Simulation summary

Q: What does PBE give for CrHf2V3 (#166)?
A: The net magnetic moment μ is 0.0 μB/atom.

Task: estimate the r²SCAN+U result for sodium nickel trifluoride (#62).
Answer: net magnetic moment μ 0.0 μB/atom
As measured, NaNiF3 (phase not stated) has a saturation moment per atom of 0.0118 μB (in a saturating field, 77 K, weak ferromagnetic moment of canted antiferromagnet).

Task: estimate the r²SCAN result for CoOsZr2 (#225).
Answer: net magnetic moment μ 0.3 μB/atom

Q: What does r²SCAN+rVV10 give for Br6Hg2Pb3 (#12)?
A: The net magnetic moment μ is 0.0 μB/atom.